| Compound | Case | Theory | Remark | Log10 of an upper bound on the rate constant in s⁻¹ (300 °C, in 100 Pa of N2) |
|---|---|---|---|---|
| gas-phase reaction MoOBr3 → MoBr3 + O | - | a collision-limit estimate on PBE0-D3(BJ) with Lindemann falloff | not checked against measurements | -35.3 |
| gas-phase reaction SiCl3OCH3 → SiCl3O + CH3 | - | a collision-limit estimate on CCSD(T)//PBE0-D3(BJ) with Lindemann falloff | not checked against measurements | -19.0 |
| gas-phase reaction Sc(Me-amd)Cp2 → Sc(CH3NC(CH3)NCH2)Cp2 + H | Me-amd: N,N'-dimethylacetamidinate | a collision-limit estimate on r2SCAN-D4//PBE0-D3(BJ) with Lindemann falloff | not checked against measurements | -14.1 |
| the gas-phase reaction Ru(Me-amd)2(CO)2 → Ru(Me-amd)2(CO) + CO | Me-amd: N,N'-dimethylacetamidinate | a collision-limit estimate on ωB97M(2)//PBE0-D3(BJ) with Lindemann falloff | not checked against measurements | 2.5 |
| gas-phase reaction RhF6 → RhF5 + F | - | a collision-limit estimate on PBE0-D3(BJ) with Lindemann falloff | not checked against measurements | -0.8 |
| gas-phase reaction CH2CHNH2 → CH2CH + NH2 | - | a collision-limit estimate on ωB97M-V//PBE0-D3(BJ) with Lindemann falloff | not checked against measurements | -21.2 |
| the gas-phase reaction Ta((CH3)3CN)(N(CH3)2)3 → Ta((CH3)3CN)(N(CH3)2)2 + N(CH3)2 | - | a collision-limit estimate on PBE0-D3(BJ) with Lindemann falloff | not checked against measurements | -12.7 |
| gas-phase reaction Al(C2H5)2(EtCp) → Al(C2H5)2 + EtCp | - | a collision-limit estimate on ωB97M-V//PBE0-D3(BJ) with Lindemann falloff | not checked against measurements | -10.6 |
| gas-phase reaction Ru(C2H5)Cp(CO)2 → Ru(C2H5)(CO)2 + Cp | - | a collision-limit estimate on PBE0-D3(BJ) with Lindemann falloff | not checked against measurements | -12.0 |
| gas-phase reaction Ni(tmeda)Cl2 → Ni(tmeda)Cl + Cl | tmeda: tetramethylethylenediamine | a collision-limit estimate on r2SCAN-D4//PBE0-D3(BJ) with Lindemann falloff | not checked against measurements | -16.6 |
| gas-phase reaction cyclo[CH2CH2CH2CH2CH2CH2CHCH] → cyclo[CH2CH2CH2CHCH2CH2CHCH] + H | - | a collision-limit estimate on PBE0-D3(BJ) with Lindemann falloff | not checked against measurements | -16.6 |
| gas-phase reaction Al(CH3CH(CH2)CH3)2I → Al(CH3CH(CH2)CH3)2 + I | - | a collision-limit estimate on PBE0-D3(BJ) with Lindemann falloff | not checked against measurements | -16.1 |
| the gas-phase reaction WH2Cp2 → WHCp2 + H | - | a collision-limit estimate on CCSD(T)//PBE0-D3(BJ) with Lindemann falloff | not checked against measurements | -11.4 |
| gas-phase reaction Al(N(CH3)2)F2 → AlF2 + N(CH3)2 | - | a collision-limit estimate on PBE0-D3(BJ) with Lindemann falloff | not checked against measurements | -14.0 |
| gas-phase reaction C2H6 → 2 CH3 | - | a collision-limit estimate on r2SCAN-D4//PBE0-D3(BJ) with Lindemann falloff | not checked against measurements | -14.6 |
| the gas-phase reaction cyclo[CH(SiCl3)CHCHCHCH] → Cp + SiCl3 | - | a collision-limit estimate on r2SCAN-D4//PBE0-D3(BJ) with Lindemann falloff | not checked against measurements | -6.0 |
| gas-phase reaction CH2CHC(O)CHCHCCH → CHCCHCHCO + CH2CH | - | a collision-limit estimate on CCSD(T)//PBE0-D3(BJ) with Lindemann falloff | not checked against measurements | -13.8 |
| gas-phase reaction MoF5 → MoF4 + F | - | a collision-limit estimate on r2SCAN-D4//PBE0-D3(BJ) with Lindemann falloff | not checked against measurements | -21.5 |
| gas-phase reaction Al(N(CH3)2)(C2H5)2 → Al(N(CH3)2)(C2H5)(CH2) + CH3 | - | a collision-limit estimate on ωB97M(2)//PBE0-D3(BJ) with Lindemann falloff | not checked against measurements | -12.8 |
| gas-phase reaction SiF3CH3 → CH3 + SiF3 | - | a collision-limit estimate on ωB97M-V//PBE0-D3(BJ) with Lindemann falloff | not checked against measurements | -21.2 |
| gas-phase reaction Ir(EtCp)(chd) → Ir(cyclo[C(CH2)CHCHCHCH])(chd) + CH3 | chd: 1,3-cyclohexadiene | a collision-limit estimate on CCSD(T)//PBE0-D3(BJ) with Lindemann falloff | not checked against measurements | -11.6 |
| gas-phase reaction Al(CH3CH(CH2)CH3)2(CH3) → Al(CH3CH(CH2)CH3)2 + CH3 | - | a collision-limit estimate on ωB97M-V//PBE0-D3(BJ) with Lindemann falloff | not checked against measurements | -14.9 |
| gas-phase reaction AlH2Cl → AlHCl + H | - | a collision-limit estimate on ωB97M-V//PBE0-D3(BJ) with Lindemann falloff | not checked against measurements | -20.1 |
| the gas-phase reaction Al(CH3CH(CH2)CH3)2(CH3) → Al(CH3CH(CH2)CH3)(CH3) + CH3CH(CH2)CH3 | - | a collision-limit estimate on ωB97M(2)//PBE0-D3(BJ) with Lindemann falloff | not checked against measurements | -10.3 |